Relaxed structures from a DFT study of these cases:
- a regular C-C bond with added N near the interface of SiO2 on the polar faces of 4H-SiC (model 4)
- a regular C-C bond near the interface of SiO2 on the polar faces of 4H-SiC (model 4)

They can include metastable forms and reference structures, such as a clean host or a free molecule. Learned potentials proposed many of the starting structures, and made any amorphous part.

A periodic cell (C92H8NO62Si118, charge -1), relaxed in r2SCAN:
281
Lattice="11.0972 0 0 -0.4268 11.089 0 -0.2095 -0.4619 25.8273" pbc="T T T"
C 8.88 4.115 0.642
C 10.208 9.21 0.552
C 1.641 0.388 0.706
C 9.733 1.117 0.715
C 6.706 1.911 0.681
C 0.758 3.325 0.706
C 7.172 9.956 0.69
C 4.176 10.66 0.738
C 3.764 2.569 0.825
C 5.916 4.71 0.806
C 2.942 5.529 0.774
C -0.049 6.274 0.758
C 8.04 7.027 0.787
C 5.067 7.731 0.823
C 2.179 8.556 0.761
Si 6.311 0.147 1.258
Si 0.346 1.603 1.343
Si 8.445 2.366 1.297
Si 10.589 4.564 1.341
Si 1.675 6.782 1.304
Si 9.764 7.515 1.308
Si 0.8 9.742 1.309
Si 8.915 10.454 1.261
Si 3.345 0.837 1.376
Si 2.475 3.812 1.355
Si 7.622 5.299 1.371
Si 4.639 6.001 1.363
Si 6.766 8.232 1.386
Si 5.44 3.051 1.514
Si 3.837 8.966 1.514
C 6.344 0.125 3.193
C 0.359 1.595 3.23
C 8.465 2.345 3.208
C 10.598 4.553 3.232
C 1.658 6.787 3.216
C 9.76 7.521 3.214
C 0.791 9.722 3.211
C 8.908 10.458 3.18
C 3.351 0.843 3.263
C 5.472 3.056 3.346
C 2.486 3.809 3.252
C 7.619 5.29 3.258
C 4.651 6.014 3.262
C 6.771 8.252 3.265
C 3.806 8.983 3.345
Si 9.745 1.1 3.841
Si -0.058 6.287 3.848
Si 7.197 9.982 3.849
Si 1.638 0.36 3.868
Si 6.774 1.83 3.889
Si 3.755 2.57 3.914
Si 0.779 3.321 3.871
Si 8.898 4.058 3.873
Si 5.92 4.795 3.913
Si 2.928 5.538 3.868
Si 8.057 7.02 3.875
Si 5.081 7.739 3.917
Si 2.071 8.495 3.884
Si 10.18 9.236 3.85
Si 4.224 10.724 3.898
C 9.746 1.1 5.735
C -0.063 6.281 5.735
C 10.178 9.241 5.738
C 7.194 9.983 5.743
C 1.641 0.364 5.752
C 6.773 1.835 5.773
C 3.77 2.575 5.783
C 0.781 3.317 5.751
C 8.898 4.054 5.755
C 5.919 4.796 5.784
C 2.926 5.539 5.75
C 8.049 7.017 5.758
C 5.07 7.752 5.784
C 2.066 8.501 5.76
C 4.218 10.723 5.776
Si 8.049 0.608 6.406
Si 5.063 1.351 6.425
Si 2.063 2.093 6.404
Si 10.173 2.822 6.394
Si 7.199 3.561 6.415
Si 4.204 4.303 6.403
Si 1.214 5.045 6.379
Si 9.329 5.781 6.386
Si 6.342 6.519 6.413
Si 3.352 7.264 6.393
Si 0.358 8.006 6.386
Si 8.47 8.748 6.383
Si 5.493 9.486 6.411
Si 2.503 10.228 6.396
Si 10.603 10.966 6.384
C -0.063 -0.115 8.274
C 8.046 0.609 8.299
C 5.063 1.349 8.318
C 2.067 2.103 8.286
C 10.169 2.82 8.285
C 7.198 3.561 8.306
C 4.207 4.298 8.28
C 1.214 5.044 8.256
C 9.322 5.78 8.272
C 6.328 6.518 8.292
C 3.351 7.266 8.27
C 0.356 8.008 8.273
C 8.465 8.749 8.27
C 5.49 9.487 8.306
C 2.505 10.231 8.282
Si 1.653 0.383 8.907
Si 9.747 1.097 8.938
Si 3.776 2.583 8.941
Si 0.775 3.33 8.917
Si 8.908 4.059 8.936
Si 5.907 4.786 8.928
Si 2.926 5.532 8.89
Si -0.063 6.267 8.892
Si 8.035 7.016 8.891
Si 5.052 7.759 8.924
Si 2.074 8.501 8.894
Si 10.172 9.252 8.891
Si 7.199 9.98 8.94
Si 6.771 1.841 8.955
Si 4.206 10.713 8.955
C 2.931 5.528 10.736
C 1.662 0.393 10.776
C 9.741 1.091 10.835
C 6.773 1.843 10.847
C 3.769 2.586 10.825
C 0.761 3.332 10.783
C 8.911 4.07 10.831
C 5.904 4.779 10.808
C -0.06 6.27 10.759
C 8.029 7.02 10.751
C 5.05 7.76 10.809
C 2.071 8.501 10.761
C 10.173 9.259 10.759
C 7.2 9.982 10.838
C 4.205 10.707 10.861
Si 9.754 7.516 11.325
Si 0.362 1.614 11.411
Si 7.608 5.296 11.414
Si 4.611 6.018 11.406
Si 1.66 6.755 11.364
Si 6.764 8.253 11.431
Si 0.796 9.752 11.353
Si 6.347 0.122 11.496
Si 3.362 0.886 11.483
Si 8.487 2.351 11.486
Si 5.459 3.053 11.493
Si 2.461 3.827 11.468
Si 10.619 4.581 11.509
Si 3.75 8.966 11.479
Si 8.906 10.449 11.511
C 9.739 7.529 13.137
C 2.321 3.934 13.226
C 1.671 6.781 13.195
C 0.789 9.777 13.185
C 0.356 1.615 13.264
C 7.596 5.333 13.284
C 4.594 6.014 13.273
C 6.768 8.251 13.323
C 6.344 0.129 13.405
C 3.344 0.795 13.41
C 8.534 2.368 13.398
C 5.593 3.076 13.424
C 3.733 8.919 13.434
C 10.572 4.636 13.51
C 8.912 10.423 13.534
Si 8.109 7.041 13.813
Si 1.586 0.348 13.864
Si 0.814 3.344 13.943
Si 5.896 4.853 13.906
Si 2.873 5.49 13.853
Si -0.011 6.493 13.926
Si 5.074 7.686 13.928
Si 1.869 8.448 13.936
Si 10.322 9.101 13.938
Si 9.799 1.116 13.985
Si 6.872 1.853 14.034
Si 8.848 4.15 14.026
Si 4.201 10.63 13.986
Si 7.142 9.939 14.067
C 3.702 1.879 14.387
N 4.625 2.739 14.448
C 0.35 8.033 15.166
H 3.155 1.809 15.325
O 8.427 7.012 15.431
O 1.406 0.402 15.516
O 5.764 5.003 15.531
O 2.825 5.524 15.501
O 10.011 1.211 15.63
O 0.828 3.03 15.6
O 5.341 7.565 15.562
O 4.243 10.511 15.627
O 7.089 1.878 15.661
O 8.579 4.382 15.66
O 6.807 9.864 15.71
Si 0.421 1.551 16.156
H 0.332 8.084 16.247
Si 8.45 5.785 16.494
Si 5.633 6.277 16.526
Si 5.472 10.16 16.622
Si 2.923 5.518 17.095
Si 6.763 1.822 17.231
O 7.065 6.113 17.34
O 9.793 5.773 17.393
O 4.324 6.285 17.494
O 6.19 0.359 17.55
O 5.614 2.898 17.573
O 1.47 6.11 17.558
O 0.544 1.473 17.749
O 4.947 9.153 17.81
O 3.231 4.112 17.855
O 8.037 1.94 18.249
Si -0.009 6.229 18.223
Si 4.51 3.446 18.606
O -0.334 7.785 18.581
Si 0.25 0.901 19.219
O 10.506 10.405 19.16
Si 4.596 9.632 19.328
O 3.921 -0.274 19.417
O 3.806 2.281 19.439
O 0.051 5.268 19.552
Si -0.01 8.972 19.626
O 5.397 4.332 19.668
O 10.145 1.804 19.841
Si 8.522 1.964 19.803
O 1.591 9.026 19.785
O 1.611 0.974 20.095
O 5.935 10.091 20.055
Si 3.229 0.982 20.15
O 4.045 8.394 20.231
O 2.27 6.487 20.251
O 7.927 3.382 20.376
Si 2.541 8.041 20.644
O 8.014 0.771 20.797
Si 6.444 3.896 20.835
Si 1.092 5.475 20.752
O 8.223 9.25 20.936
O 10.572 8.509 21.095
Si 7.077 10.365 21.116
O 1.811 4.167 21.395
O 5.815 2.605 21.578
O 3.667 1.084 21.724
O 8.589 6.741 21.73
Si 9.15 8.258 21.796
O 6.548 5.14 21.865
O 0.4 6.19 22.033
O 2.15 8.223 22.225
Si 4.58 2.164 22.497
O 6.571 10.083 22.634
Si 7.493 6.101 22.744
O 3.788 3.509 22.936
Si 2.446 4.372 22.892
Si 1.391 7.028 23.037
O 2.614 5.951 23.306
O 6.637 7.374 23.369
O 9.182 8.567 23.404
Si 6.252 8.94 23.742
O 5.204 1.543 23.869
O 8.235 5.17 23.889
O 7.651 2.545 24.047
O 4.643 9.03 23.95
O 2.969 -0.346 24.139
O 0.992 1.429 24.106
O 10.119 3.251 24.09
O 1.473 3.921 24.075
O -0.02 10.057 24.072
O 0.325 7.465 24.178
Si 10.369 8.68 24.515
Si 8.65 3.727 24.578
Si 1.472 0.002 24.679
Si 0.472 2.844 24.689
Si 6.266 2.273 24.855
Si 3.465 9.623 24.874
O 7.043 9.445 25.064
O 5.735 3.833 25.213
O 2.45 8.326 25.197
H 9.529 0.664 25.443
H 2.769 5.076 25.511
H -0.262 5.795 25.49
H 7.789 6.568 25.524
H 3.619 2.119 25.558
H 4.8 7.275 25.558

A periodic cell (C92H8NO62Si118, charge -1), relaxed in r2SCAN:
281
Lattice="11.0972 0 0 -0.4268 11.089 0 -0.2095 -0.4619 25.8273" pbc="T T T"
C 8.882 4.113 0.642
C 10.21 9.209 0.552
C 1.644 0.386 0.707
C 9.735 1.116 0.715
C 6.708 1.909 0.682
C 0.76 3.322 0.707
C 7.174 9.955 0.685
C 4.178 10.658 0.737
C 3.766 2.567 0.825
C 5.918 4.708 0.807
C 2.944 5.526 0.775
C -0.046 6.271 0.757
C 8.043 7.024 0.786
C 5.068 7.728 0.822
C 2.18 8.553 0.761
Si 6.312 0.144 1.257
Si 0.348 1.601 1.344
Si 8.447 2.364 1.297
Si 10.591 4.562 1.341
Si 1.678 6.78 1.305
Si 9.767 7.513 1.307
Si 0.803 9.74 1.31
Si 8.917 10.452 1.259
Si 3.347 0.835 1.376
Si 2.477 3.81 1.357
Si 7.625 5.296 1.372
Si 4.642 5.998 1.363
Si 6.768 8.23 1.383
Si 5.442 3.049 1.515
Si 3.84 8.964 1.513
C 6.347 0.122 3.192
C 0.362 1.593 3.231
C 8.467 2.343 3.208
C 10.601 4.55 3.233
C 1.661 6.783 3.217
C 9.763 7.517 3.212
C 0.794 9.719 3.211
C 8.911 10.455 3.179
C 3.353 0.84 3.263
C 5.474 3.053 3.346
C 2.488 3.806 3.253
C 7.622 5.287 3.259
C 4.654 6.01 3.262
C 6.774 8.249 3.263
C 3.808 8.98 3.344
Si 9.747 1.099 3.842
Si -0.054 6.284 3.849
Si 10.182 9.232 3.848
Si 7.2 9.98 3.847
Si 1.641 0.357 3.869
Si 6.777 1.826 3.888
Si 3.757 2.567 3.915
Si 0.782 3.318 3.873
Si 8.901 4.055 3.875
Si 5.922 4.791 3.914
Si 2.93 5.535 3.869
Si 8.06 7.018 3.873
Si 5.083 7.736 3.916
Si 2.075 8.492 3.884
Si 4.227 10.721 3.898
C 9.748 1.099 5.737
C -0.059 6.277 5.738
C 10.181 9.236 5.734
C 7.198 9.98 5.74
C 1.644 0.361 5.752
C 6.776 1.831 5.773
C 3.773 2.572 5.784
C 0.785 3.314 5.754
C 8.903 4.049 5.759
C 5.922 4.792 5.784
C 2.928 5.535 5.753
C 8.053 7.013 5.755
C 5.071 7.746 5.782
C 2.07 8.496 5.761
C 4.222 10.72 5.774
Si 8.051 0.605 6.407
Si 5.066 1.348 6.426
Si 2.066 2.09 6.406
Si 10.181 2.818 6.401
Si 7.202 3.557 6.414
Si 4.207 4.299 6.404
Si 1.218 5.041 6.383
Si 9.332 5.777 6.385
Si 6.345 6.517 6.41
Si 3.354 7.259 6.399
Si 0.362 8.004 6.386
Si 8.473 8.745 6.38
Si 5.498 9.48 6.406
Si 2.506 10.223 6.396
Si 10.602 10.961 6.38
C -0.068 -0.122 8.262
C 8.047 0.607 8.3
C 5.067 1.346 8.316
C 2.071 2.099 8.289
C 10.183 2.817 8.302
C 7.203 3.559 8.305
C 4.21 4.294 8.282
C 1.219 5.04 8.265
C 9.326 5.777 8.271
C 6.332 6.516 8.287
C 3.352 7.257 8.283
C 0.361 8.006 8.273
C 8.468 8.745 8.267
C 5.497 9.477 8.294
C 2.508 10.226 8.278
Si 1.645 0.373 8.897
Si 9.75 1.088 8.94
Si 3.781 2.576 8.944
Si 0.793 3.329 8.934
Si 8.912 4.055 8.934
Si 5.912 4.787 8.921
Si 2.93 5.521 8.902
Si -0.061 6.269 8.887
Si 8.037 7.014 8.887
Si 5.056 7.756 8.925
Si 2.078 8.501 8.902
Si 10.173 9.248 8.89
Si 7.2 9.974 8.939
Si 4.217 10.702 8.945
Si 6.773 1.839 8.957
C 1.64 0.384 10.743
C 8.03 7.015 10.748
C 9.743 1.085 10.836
C 3.779 2.557 10.829
C 0.79 3.34 10.832
C 8.917 4.063 10.829
C 5.908 4.781 10.796
C 2.93 5.506 10.77
C -0.059 6.271 10.753
C 5.05 7.754 10.812
C 2.075 8.5 10.772
C 10.173 9.252 10.758
C 7.201 9.977 10.835
C 4.228 10.69 10.822
C 6.778 1.846 10.851
Si 9.752 7.516 11.321
Si 0.367 1.594 11.416
Si 7.612 5.294 11.407
Si 4.625 6.019 11.408
Si 1.658 6.759 11.356
Si 6.764 8.25 11.43
Si 0.793 9.757 11.369
Si 6.34 0.118 11.492
Si 3.348 0.808 11.489
Si 8.491 2.34 11.49
Si 5.467 3.058 11.485
Si 2.521 3.779 11.471
Si 10.614 4.586 11.49
Si 3.757 8.976 11.498
Si 8.904 10.437 11.511
C 9.736 7.508 13.133
C 3.29 0.598 13.243
C 1.665 6.74 13.191
C 0.747 9.752 13.203
C 0.355 1.598 13.269
C 7.614 5.323 13.281
C 4.608 5.996 13.281
C 6.77 8.238 13.322
C 6.338 0.123 13.393
C 8.536 2.351 13.403
C 5.599 3.097 13.405
C 2.464 3.813 13.391
C 10.596 4.634 13.479
C 3.749 8.896 13.457
C 8.898 10.4 13.528
Si 8.11 7.035 13.812
Si 1.657 0.35 13.853
Si 5.925 4.848 13.907
Si 2.895 5.561 13.891
Si -0.02 6.489 13.931
Si 5.083 7.685 13.938
Si 1.87 8.448 13.928
Si 10.305 9.081 13.945
Si 9.796 1.079 13.984
Si 6.849 1.842 14.023
Si 0.733 3.31 13.96
Si 8.858 4.127 14.014
Si 4.146 10.691 13.956
Si 7.118 9.94 14.061
C 3.352 3.031 14.335
N 4.588 2.782 14.392
H 2.844 2.716 15.242
C 0.343 8.004 15.167
O 8.431 7.001 15.431
O 1.468 0.449 15.515
O 5.779 4.982 15.535
O 2.832 5.571 15.528
O 10.014 1.135 15.63
O 0.717 3.038 15.608
O 8.616 4.374 15.646
O 5.368 7.537 15.567
O 4.215 10.573 15.609
O 7.069 1.895 15.652
O 6.771 9.867 15.7
Si 0.414 1.516 16.155
H 0.346 8.051 16.248
Si 8.477 5.771 16.489
Si 5.663 6.259 16.534
Si 5.43 10.191 16.598
Si 2.939 5.553 17.131
Si 6.745 1.83 17.22
O 7.094 6.082 17.343
O 9.823 5.764 17.382
O 6.18 0.367 17.549
O 4.361 6.282 17.514
O 5.596 2.907 17.57
O 1.489 6.15 17.581
O 0.532 1.464 17.75
O 4.897 9.175 17.782
O 3.222 4.128 17.859
O 8.022 1.956 18.238
Si 0 6.235 18.234
Si 4.5 3.45 18.611
O -0.353 7.782 18.599
Si 0.238 0.898 19.222
O 10.498 10.402 19.168
Si 4.587 9.636 19.311
O 3.921 -0.264 19.442
O 3.785 2.291 19.441
O 0.065 5.261 19.552
Si -0.014 8.972 19.636
O 5.388 4.334 19.672
O 10.129 1.801 19.837
Si 8.506 1.964 19.791
O 1.587 9.02 19.778
O 5.947 10.059 20.023
O 1.599 0.976 20.1
Si 3.217 0.991 20.16
O 4.043 8.394 20.216
O 2.28 6.484 20.255
O 7.918 3.381 20.374
Si 2.543 8.041 20.64
O 7.99 0.769 20.779
Si 6.438 3.898 20.837
Si 1.102 5.471 20.756
O 8.233 9.257 20.935
O 10.579 8.515 21.111
Si 7.07 10.356 21.099
O 1.822 4.166 21.401
O 5.805 2.611 21.582
O 3.649 1.102 21.734
O 8.593 6.746 21.733
Si 9.152 8.263 21.803
O 6.549 5.144 21.863
O 0.405 6.19 22.032
O 2.153 8.226 22.221
Si 4.574 2.171 22.507
O 6.558 10.074 22.616
Si 7.496 6.101 22.744
Si 2.447 4.378 22.902
O 3.789 3.516 22.959
Si 1.394 7.034 23.036
O 2.615 5.958 23.311
O 6.639 7.373 23.371
O 9.178 8.572 23.41
Si 6.25 8.94 23.736
O 5.204 1.541 23.872
O 8.238 5.167 23.886
O 4.641 9.025 23.949
O 7.652 2.542 24.045
O 2.97 -0.35 24.138
O 1.006 1.434 24.106
O 10.118 3.242 24.09
O 1.463 3.932 24.078
O -0.022 10.063 24.073
O 0.324 7.471 24.174
Si 10.369 8.684 24.516
Si 8.651 3.723 24.578
Si 1.475 0.003 24.679
Si 0.473 2.844 24.69
Si 6.268 2.271 24.856
Si 3.466 9.62 24.874
O 7.04 9.453 25.057
O 5.74 3.832 25.214
O 2.451 8.324 25.197
H 9.532 0.664 25.442
H 2.771 5.073 25.512
H -0.258 5.792 25.489
H 7.792 6.563 25.522
H 3.621 2.118 25.559
H 4.8 7.271 25.557

A periodic cell (C92H8NO62Si118, charge -1), relaxed in r2SCAN:
281
Lattice="11.0972 0 0 -0.4268 11.089 0 -0.2095 -0.4619 25.8273" pbc="T T T"
C 10.213 9.212 0.549
C 8.884 4.118 0.642
C 1.645 0.391 0.705
C 9.737 1.121 0.714
C 6.711 1.915 0.685
C 0.762 3.327 0.706
C 7.176 9.961 0.683
C 4.18 10.663 0.737
C 3.768 2.573 0.825
C 5.92 4.713 0.807
C 2.946 5.531 0.773
C -0.044 6.276 0.756
C 8.045 7.03 0.785
C 5.07 7.734 0.821
C 2.182 8.558 0.761
Si 6.314 0.15 1.257
Si 0.35 1.606 1.343
Si 8.45 2.369 1.298
Si 10.593 4.567 1.341
Si 1.679 6.785 1.303
Si 9.768 7.518 1.307
Si 0.804 9.745 1.309
Si 8.919 10.457 1.256
Si 3.349 0.84 1.375
Si 2.479 3.815 1.355
Si 7.627 5.302 1.371
Si 4.644 6.004 1.361
Si 6.77 8.236 1.381
Si 5.444 3.055 1.516
Si 3.841 8.969 1.512
C 6.348 0.129 3.192
C 0.363 1.598 3.229
C 8.469 2.349 3.208
C 10.602 4.556 3.232
C 1.662 6.789 3.215
C 9.764 7.523 3.212
C 0.795 9.725 3.209
C 8.912 10.461 3.176
C 3.354 0.846 3.261
C 5.476 3.059 3.346
C 2.49 3.812 3.251
C 7.624 5.293 3.258
C 4.655 6.016 3.26
C 6.775 8.256 3.261
C 3.809 8.986 3.343
Si 9.749 1.104 3.84
Si -0.054 6.29 3.847
Si 10.183 9.238 3.847
Si 7.202 9.986 3.846
Si 1.642 0.363 3.867
Si 6.778 1.833 3.888
Si 3.759 2.573 3.913
Si 0.783 3.324 3.871
Si 8.902 4.061 3.874
Si 5.924 4.798 3.913
Si 2.932 5.541 3.867
Si 8.061 7.024 3.873
Si 5.085 7.742 3.914
Si 2.075 8.498 3.882
Si 4.228 10.727 3.896
C 9.748 1.104 5.735
C 2.929 5.542 5.75
C -0.059 6.284 5.736
C 10.181 9.243 5.734
C 7.199 9.987 5.74
C 1.644 0.367 5.751
C 6.777 1.839 5.772
C 3.774 2.578 5.782
C 0.785 3.32 5.751
C 8.903 4.057 5.757
C 5.924 4.799 5.783
C 8.053 7.02 5.757
C 5.073 7.753 5.78
C 2.069 8.502 5.757
C 4.222 10.726 5.773
Si 8.052 0.612 6.406
Si 5.068 1.354 6.422
Si 2.067 2.096 6.403
Si 10.179 2.824 6.397
Si 7.203 3.564 6.415
Si 4.209 4.306 6.4
Si 1.218 5.047 6.378
Si 9.332 5.784 6.386
Si 6.345 6.523 6.412
Si 3.356 7.268 6.392
Si 0.361 8.009 6.385
Si 8.473 8.752 6.381
Si 5.499 9.487 6.405
Si 2.506 10.229 6.393
Si 10.603 10.967 6.379
C -0.067 -0.115 8.264
C 8.047 0.615 8.301
C 5.07 1.351 8.312
C 2.073 2.105 8.285
C 10.178 2.823 8.293
C 7.204 3.566 8.307
C 4.214 4.302 8.277
C 1.218 5.046 8.258
C 9.326 5.784 8.273
C 6.332 6.523 8.291
C 3.354 7.268 8.271
C 0.359 8.011 8.273
C 8.468 8.753 8.269
C 5.497 9.487 8.295
C 2.506 10.231 8.277
Si 1.645 0.38 8.893
Si 9.749 1.098 8.94
Si 3.787 2.585 8.932
Si 0.786 3.332 8.923
Si 8.914 4.062 8.937
Si 5.913 4.793 8.927
Si 2.93 5.532 8.886
Si -0.059 6.272 8.89
Si 8.039 7.022 8.89
Si 5.055 7.765 8.923
Si 2.077 8.502 8.898
Si 10.173 9.255 8.892
Si 7.2 9.984 8.939
Si 4.213 10.71 8.94
Si 6.773 1.848 8.959
C 1.641 0.388 10.746
C 2.933 5.518 10.74
C 9.74 1.093 10.838
C 3.789 2.577 10.813
C 0.777 3.335 10.806
C 8.919 4.07 10.834
C 5.909 4.789 10.807
C -0.055 6.272 10.758
C 8.033 7.027 10.751
C 5.048 7.767 10.811
C 2.073 8.498 10.769
C 10.173 9.26 10.762
C 7.196 9.989 10.837
C 4.21 10.704 10.829
C 6.774 1.856 10.852
Si 9.759 7.52 11.326
Si 3.341 0.858 11.438
Si 0.359 1.602 11.423
Si 2.5 3.792 11.437
Si 7.619 5.305 11.411
Si 4.618 6.029 11.403
Si 1.667 6.748 11.361
Si 6.764 8.261 11.43
Si 0.796 9.755 11.361
Si 6.339 0.134 11.493
Si 8.489 2.349 11.499
Si 5.473 3.068 11.512
Si 10.624 4.582 11.504
Si 3.752 8.987 11.485
Si 8.903 10.45 11.516
C 9.76 7.52 13.139
C 1.708 6.681 13.203
C 0.804 9.766 13.196
C 3.262 0.941 13.31
C 0.337 1.592 13.277
C 2.517 3.642 13.32
C 7.631 5.343 13.284
C 4.601 6.032 13.275
C 6.767 8.259 13.322
C 6.329 0.162 13.394
C 8.536 2.364 13.413
C 5.61 3.123 13.431
C 10.631 4.615 13.499
C 3.725 9.002 13.451
C 8.902 10.414 13.536
Si 8.121 7.057 13.813
Si 1.619 0.378 13.89
C 3.24 2.37 13.946
Si 5.926 4.88 13.88
Si 2.926 5.402 13.87
Si 0.005 6.471 13.931
Si 5.063 7.732 13.929
Si 1.893 8.422 13.924
Si 10.338 9.097 13.943
Si 9.789 1.098 14.002
Si 6.84 1.879 14.034
Si 0.822 3.275 13.993
Si 8.881 4.136 14.019
Si 4.138 10.814 13.982
Si 7.112 9.96 14.059
N 4.545 2.611 14.427
H 4.578 3.202 15.249
C 0.374 8.004 15.156
O 8.429 7.026 15.435
O 1.418 0.39 15.538
O 5.744 4.984 15.517
O 2.856 5.408 15.514
O 10.013 1.166 15.647
O 0.748 3.037 15.641
O 8.604 4.392 15.647
O 5.336 7.556 15.557
O 4.207 10.646 15.625
O 7.072 1.917 15.666
O 6.75 9.882 15.694
Si 0.425 1.524 16.174
H 0.381 8.059 16.237
Si 8.458 5.789 16.485
Si 5.629 6.269 16.514
Si 5.423 10.22 16.602
Si 2.919 5.498 17.113
Si 6.755 1.844 17.234
O 7.061 6.095 17.32
O 9.789 5.776 17.4
O 1.467 6.111 17.534
O 4.322 6.274 17.484
O 6.208 0.375 17.569
O 5.571 2.903 17.553
O 0.539 1.461 17.77
O 4.878 9.192 17.767
O 3.215 4.115 17.91
Si -0.007 6.225 18.221
O 8.02 1.996 18.257
Si 4.504 3.44 18.635
O -0.329 7.778 18.584
Si 0.245 0.891 19.236
O 10.502 10.396 19.176
Si 4.59 9.626 19.309
O 3.931 -0.272 19.459
O 3.81 2.277 19.473
O 0.065 5.254 19.543
Si -0.006 8.964 19.631
O 5.416 4.32 19.675
Si 8.513 1.97 19.809
O 1.595 9.023 19.777
O 10.133 1.79 19.854
O 5.963 10.027 20.009
O 1.606 0.968 20.115
Si 3.223 0.979 20.179
O 2.273 6.48 20.237
O 4.047 8.378 20.204
O 7.938 3.382 20.414
Si 2.546 8.033 20.631
Si 1.103 5.465 20.747
O 7.977 0.765 20.772
Si 6.45 3.892 20.857
O 8.249 9.264 20.937
O -0.513 8.493 21.101
Si 7.072 10.348 21.093
O 1.827 4.162 21.394
O 5.811 2.604 21.594
O 8.585 6.745 21.731
O 3.655 1.087 21.753
Si 9.159 8.258 21.8
O 6.543 5.143 21.879
O 0.409 6.18 22.027
O 2.158 8.217 22.212
Si 4.578 2.164 22.517
O 6.555 10.069 22.608
Si 7.495 6.104 22.751
Si 2.45 4.374 22.896
O 3.791 3.511 22.957
Si 1.397 7.027 23.029
O 2.621 5.954 23.304
O 6.639 7.375 23.377
O 9.185 8.566 23.407
Si 6.249 8.942 23.736
O 5.207 1.539 23.883
O 8.243 5.172 23.89
O 4.641 9.028 23.948
O 7.654 2.547 24.046
O 2.971 -0.346 24.138
O 1.002 1.434 24.105
O 10.12 3.246 24.09
O 1.466 3.931 24.073
O -0.018 10.062 24.07
O 0.331 7.468 24.168
Si 10.376 8.682 24.514
Si 8.653 3.727 24.579
Si 1.475 0.005 24.679
Si 0.474 2.846 24.689
Si 6.272 2.274 24.86
Si 3.467 9.625 24.874
O 7.04 9.463 25.054
O 5.743 3.836 25.214
O 2.452 8.329 25.197
H 9.533 0.671 25.441
H 2.773 5.078 25.51
H -0.258 5.796 25.488
H 7.795 6.569 25.522
H 3.624 2.123 25.559
H 4.802 7.277 25.556
